DFT results

Sr<sub>2</sub>Bi<sub>2</sub>W<sub>3</sub>SiO<sub>16</sub> (P-4) by r2SCAN+rVV10 => density ρ 7.29 g/cm³, formation energy ΔE<sub>cp</sub> relative to the most competing phases 47 meV atom⁻¹, cohesive energy 6.03 eV atom⁻¹
HgZn<sub>6</sub>O<sub>7</sub> (P2<sub>1</sub>) by r2SCAN+rVV10 => density ρ 6.81 g/cm³, formation energy ΔE<sub>cp</sub> relative to the most competing phases 30 meV atom⁻¹, cohesive energy 3.66 eV atom⁻¹
Fe<sub>2</sub>CoNiPt<sub>2</sub> (Fdd2) by r²SCAN => density ρ 13.27 g/cm³, formation energy ΔE<sub>cp</sub> relative to the most competing phases 74 meV atom⁻¹, cohesive energy 5.21 eV atom⁻¹, D(E<sub>F</sub>) 0.61 per eV per atom
pyrochlore yttrium dititanate by r2SCAN+U => density ρ 4.97 g/cm³, formation energy ΔE<sub>cp</sub> relative to the most competing phases -20 meV atom⁻¹; vs measured: density = 5030 kg/m³
Mg<sub>2</sub>CdZn<sub>2</sub>S<sub>5</sub> (Pm) by r²SCAN => density ρ 3.43 g/cm³, formation energy ΔE<sub>cp</sub> relative to the most competing phases 26 meV atom⁻¹, cohesive energy 3.42 eV atom⁻¹
Ta8Ni23 (P4/mmm), no spin by r²SCAN => density ρ 12.22 g/cm³, cohesive energy 5.80 eV atom⁻¹, D(E<sub>F</sub>) 0.379 per eV per atom
Ti2MoCo6Ni3 (R3m) by r²SCAN => density ρ 8.77 g/cm³, formation energy ΔE<sub>cp</sub> relative to the most competing phases 73 meV atom⁻¹, cohesive energy 4.93 eV atom⁻¹, D(E<sub>F</sub>) 0.50 per eV per atom
BaAg5 (P6/mmm) by r²SCAN => density ρ 8.26 g/cm³, cohesive energy 2.89 eV atom⁻¹, D(E<sub>F</sub>) 0.558 per eV per atom